formula, case, theory, remark, BE(Si 2p3/2) relative to E_vac of the surface prior to adsorption (single-line experimental calibration) [eV], Si 2p3/2 chemical shift referenced to the substrate's own Si 2p3/2 line [eV]
Cl–Si(100)(2×1) with one Si–Cl bond per dimer atom, "surface Si atom (bonded to Cl and 3 Si; 1.9 Å below the adsorbate-free surface's top heavy atom) beside reacted Zr(NMe2)4 (split into C6H18ClN3Zr (with Cl from the slab, with no bond to the surface) and C2H6N (on Si)), adsorbed at an areal density of 0.85/nm²", HSE06 ΔSCF on r2SCAN+rVV10 geometries, "its lab check passed, but had no case like this; other products may be lower; less sure, as electrons probably drifted into a level that the hole pulls down", 106.07, 1.00
am-SiO2 with a surface concentration of 4.1 Si-CH3 moieties per nm², "surface Si atom (bonded to 2 O and C, and to O of the adsorbate; 1.9 Å below the adsorbate-free surface's top heavy atom) beside reacted OH (bonded to the surface, from which CH3 came loose), adsorbed at an areal density of 0.69/nm²", HSE06 ΔSCF on r2SCAN+rVV10 geometries, "its lab check passed, but had no case like this; one small patch, and a learned potential made the glass; other products may be lower", 107.49, -0.62